Simulation summary

## amorphous SiO_x network with stoichiometry x = 1.75 (represented by Si40O70), one Ar atom, at the bottleneck of one simulation cell, within a ring of 7 Si and 7 O, centered 1.96 Å from the nearest atom of the unperturbed glass, shortest contact Ar···O 2.60 Å
transition-state theory on r2SCAN+rVV10 results
remark: not checked against measurements; the glass is a bond-switching model; may hold only below about 10^5 Pa; uncertain by an order of magnitude or more; a real film may be far more permeable
log_10 of the 25 °C dilute-gas permeability through that cell, expressed in mol s⁻¹ m⁻¹ Pa⁻¹: -33.8

## glassy SiO2 of low density, one HCl molecule
transition-state theory on r2SCAN+rVV10 results
remark: not checked against measurements; the glass is a bond-switching model; may hold only below about 10^5 Pa; uncertain by an order of magnitude or more; a real film may be far more permeable; in some cells the top is approximate, as no saddle converged
5-cell median of log₁₀ permeability at 25 °C in the dilute limit, with permeability in mol·m/(m²·s·Pa): -14.5

## amorphous Si46N32C26H28 (SiCN:H, [H] = 21 at.%), one Kr atom
transition-state theory on r2SCAN+rVV10 results
remark: not checked against measurements; the glass is a bond-switching model; uncertain by an order of magnitude or more; a real film may be far more permeable
5-cell median of log₁₀ permeability at 25 °C in the dilute limit, with permeability in mol·m/(m²·s·Pa): -73.6
5-cell median of log₁₀ permeability at 200 °C in the dilute limit, with permeability in mol·m/(m²·s·Pa): -51.7
5-cell median of log₁₀ permeability at 400 °C in the dilute limit, with permeability in mol·m/(m²·s·Pa): -40.7

## vitreous Al2O3, one N2 molecule, at the bottleneck in one periodic cell, closest contact 1.95 Å between N of the gas and O of the glass, opening centred 0.73 Å from the nearest atom of the undisturbed structure
transition-state theory on r2SCAN+rVV10 results
remark: not checked against measurements; a learned potential made the glass; bonds of the glass change; for the intact gas, which may also react with the glass; the gas is partly an ion, which semilocal DFT favours; one of the path's saddles is unconfirmed, so the barrier may be too low; a lower path may be missing; uncertain by an order of magnitude or more; a real film may be far more permeable
log_10 of the 25 °C dilute-gas permeability through that cell, expressed in mol s⁻¹ m⁻¹ Pa⁻¹: -100.9
log_10 of the 200 °C dilute-gas permeability through that cell, expressed in mol s⁻¹ m⁻¹ Pa⁻¹: -69.4
log_10 of the 400 °C dilute-gas permeability through that cell, expressed in mol s⁻¹ m⁻¹ Pa⁻¹: -53.5

## borophosphosilicate glass with three B and two P to 14 Si (modelled as Si28B6P4O75), one He atom, at one cell's bottleneck, in a ring of 5 Si, 1 B, 1 P and 7 O atoms, centred 2.16 Å from the nearest atom of the undisturbed glass, closest contact He to O 2.31 Å
transition-state theory on r2SCAN+rVV10 results
remark: not checked against measurements; the glass is a bond-switching model; uncertain by an order of magnitude or more; a real film may be far more permeable
log_10 of the 25 °C dilute-gas permeability through that cell, expressed in mol s⁻¹ m⁻¹ Pa⁻¹: -16.1
log_10 of the 200 °C dilute-gas permeability through that cell, expressed in mol s⁻¹ m⁻¹ Pa⁻¹: -14.9
log_10 of the 400 °C dilute-gas permeability through that cell, expressed in mol s⁻¹ m⁻¹ Pa⁻¹: -14.2
log_10 of the 900 °C dilute-gas permeability through that cell, expressed in mol s⁻¹ m⁻¹ Pa⁻¹: -13.5

## amorphous SiOCN with 11 at.% H (Si40O40N18C10H14 model), one NH3 molecule
transition-state theory on r2SCAN on r2SCAN+rVV10 geometries results
remark: not checked against measurements; the glass is a bond-switching model; may hold only below about 10^1 Pa; uncertain by an order of magnitude or more; a real film may be far more permeable
5-cell median of log₁₀ permeability at 25 °C in the dilute limit, with permeability in mol·m/(m²·s·Pa): -28.5

## vitreous GeS2, one He atom
transition-state theory on PBE0-D3(BJ) on r2SCAN+rVV10 geometries results
remark: not checked against measurements; a learned potential made the glass; uncertain by an order of magnitude or more; a real film may be far more permeable; in some cells a lower path may be missing
5-cell median of log₁₀ permeability at 25 °C in the dilute limit, with permeability in mol·m/(m²·s·Pa): -17.3
5-cell median of log₁₀ permeability at 200 °C in the dilute limit, with permeability in mol·m/(m²·s·Pa): -15.7
5-cell median of log₁₀ permeability at 400 °C in the dilute limit, with permeability in mol·m/(m²·s·Pa): -14.8

## organosilicate glass (SiCOH) with 25% of the bridging O atoms replaced by CH2 (Si32C16O48H32 supercell), one H2 molecule
transition-state theory on r2SCAN on r2SCAN+rVV10 geometries results
remark: not checked against measurements; the glass is a bond-switching model; uncertain by an order of magnitude or more; a real film may be far more permeable; in some cells the top is approximate, as no saddle converged
5-cell median of log₁₀ permeability at 25 °C in the dilute limit, with permeability in mol·m/(m²·s·Pa): -19.1
5-cell median of log₁₀ permeability at 200 °C in the dilute limit, with permeability in mol·m/(m²·s·Pa): -16.6
5-cell median of log₁₀ permeability at 400 °C in the dilute limit, with permeability in mol·m/(m²·s·Pa): -15.3